Computed values

formula; system; method; result
first TS of aqueous Ga-O scission in GaF2(H2O)-OGa(OH)2(H2O) (Ga2O3 cluster model) by H2O2, its O-O bond preserved; "3 further explicit waters, etchant at 1 mol/L, a path on which the metal first binds the new group; at this point: Ga-O forms and H transfer"; ωB97M-V/SMD//B3LYP-D4; "Ga(central)–O(leaving) Wiberg index 0.39; net atomic charge of the gallium centre from intrinsic atomic orbitals 1.33 e; intrinsic atomic orbital (IAO) charge of the departing oxygen -0.82 e; Wiberg bond index of the forming Ga–O bond 0.30"
Ga(OH)2(H2O)-OZn(OH)(H2O)2(aq); before any attack on the bond shown by the dash; ωB97M-V/SMD//B3LYP-D4; "Ga(central)–O(leaving) Wiberg index 0.54; net atomic charge of the gallium centre from intrinsic atomic orbitals 1.37 e; intrinsic atomic orbital (IAO) charge of the departing oxygen -0.97 e; HOMO energy -10.347 eV; LUMO energy (may be a diffuse state) 0.293 eV"